crystal & symmetry & functional & remark & magnetization M [μ_B/atom] \\
\hline
Zr9Pt11 & I4/m & r2SCAN & - & 0.0 \\
hafnium zinc phosphide HfZnP$_2$ & P3m1 & r2SCAN & - & 0.0 \\
titanium oxide Ti$_3$O & P6$_3$22 & r2SCAN & - & 0.0 \\
HoCd & Pm-3m & r2SCAN & 4f moments left out & 0.0 \\
ScCoSi2 & Cmcm & r²SCAN+rVV10 & - & 0.0 \\
beta-Ga2O3 & C2/m & HSE06 & - & 0.0 \\
Tl$_4$SiS$_4$ & Cc & r²SCAN+rVV10 & - & 0.0 \\
Ba$_4$Zn(PO$_4$)$_3$ & P-3m1 & r2SCAN & - & 0.0 \\
lithium pertechnetate & Fd-3m & r2SCAN & - & 0.0 \\
Rb2AgRhI6 & P-3m1 & r²SCAN+rVV10 & - & 0.0 \\
intermetallic Na$_3$RhSn$_4$ & P4/mmm & r²SCAN+rVV10 & - & 0.0 \\
lithium tetrahydroberyllate & Pna2$_1$ & PBEsol & - & 0.0 \\
Rb2NbO2(AsO4) & P21/m & r2SCAN & - & 0.0 \\
mercury(II) metavanadate & C2/m & r²SCAN+rVV10 & - & 0.0 \\
Cs3InF6 & P21/c & r2SCAN & - & 0.0 \\
cesium lanthanum telluride CsLa$_2$Te$_3$ & P-3m1 & BEEF-vdW & - & 0.0 \\
Ti$_5$Si$_3$C & P6$_3$/mcm & r2SCAN & - & 0.0 \\
intermetallic LaZnIn$_2$Al & I4mm & r2SCAN & - & 0.0 \\
strontium nickel nitride Sr$_2$NiN$_2$ & I4/mmm & r2SCAN & the magnetic order is undecided & 0.0 \\
intermetallic CaTl$_2$In & P4/mmm & r2SCAN & - & 0.0 \\
Cd(HCO$_2$)$_2$ & Pnnm & r2SCAN & - & 0.0 \\
radium magnesium bismuth antimonide RaMgBiSb & P4/nmm & r²SCAN+rVV10 & - & 0.0 \\
PtSeI & P42/mmc & r²SCAN+rVV10 & - & 0.0 \\
KNa$_5$H$_4$F$_2$ & P-3m1 & r²SCAN+rVV10 & - & 0.0 \\